DFT results

HSE06 predicts that ReFe2Si3 (Cmmm, orthorhombic) (same cell size and shape as MnFe2Si3) has an electronic DOS in a window of about ±0.2 eV centered on the Fermi energy of 0.293 states/eV per atom, a degree of spin polarisation around E_F of -13.65 % and a highest spin moment of any atom of 2.379 μ_B. HSE12s predicts that Pd4MnNi4 (I4/mmm, tetragonal) has an electronic DOS in a window of about ±0.2 eV centered on the Fermi energy of 0.237 states/eV per atom, a degree of spin polarisation around E_F of -16.15 % and a highest spin moment of any atom of 4.350 μ_B. r²SCAN-L predicts that Y2Ag4In3 (P-3m1, trigonal) has an electronic DOS in a window of about ±0.2 eV centered on the Fermi energy of 0.326 states/eV per atom. HSE06 predicts that Y4AsN2Se (P2/m, monoclinic) has an electronic DOS in a window of about ±0.2 eV centered on the Fermi energy of 0.212 states/eV per atom, a G_H of 75.14 GPa, an aggregate Young's modulus Y (VRH) of 185.6 GPa, a VRH Poisson's ratio of 0.235, a longitudinal wave velocity of the polycrystalline aggregate of 6.050 km s⁻¹ and an isotropic aggregate V_S of 3.561 km s⁻¹. optPBE-vdW gives L12 Fe3Ga (Pm-3m) (+0.75% uniaxial strain along [111]) an electronic DOS in a window of about ±0.2 eV centered on the Fermi energy of 0.520 states/eV per atom, a Fermi-surface average of v_F of 2.749 10⁵ m/s, a degree of spin polarisation around E_F of -32.99 %, a highest spin moment of any atom of 2.360 μ_B, a strain-induced change in total energy of 0.515 meV atom⁻¹ and a uniaxial stress σ (positive in tension) of 2.038 GPa. Experiment gives unstrained Fe3Ga (Fm-3m) an ordered moment of 2.18 μB (for Fe, 298 K, site D). r2SCAN gives Fe7Co (I4/mmm, tetragonal) an electronic DOS in a window of about ±0.2 eV centered on the Fermi energy of 0.576 states/eV per atom, a degree of spin polarisation around E_F of -56.39 %, a G_H of 74.45 GPa, an aggregate Young's modulus Y (VRH) of 196.7 GPa, a C11 of 304.9 GPa and a C12 of 85.67 GPa. PBEsol predicts that In3GaTe4 (Pmmm) has an electronic DOS in a window of about ±0.2 eV centered on the Fermi energy of 0.444 states/eV per atom. r2SCAN predicts that TiTa2Fe3 (P4/mmm, tetragonal) (remark: doubtful) has an electronic DOS in a window of about ±0.2 eV centered on the Fermi energy of 0.598 states/eV per atom, a degree of spin polarisation around E_F of 50.03 %, a highest spin moment of any atom of 1.530 μ_B and an orbital part of the moment on the most strongly magnetic element of 0.024 μ_B.